Within DFT-r2SCAN, MgIr2Si (space group Fm-3m) is found to have a N(E) within ~0.4 eV of EF of 0.384 states/eV per atom.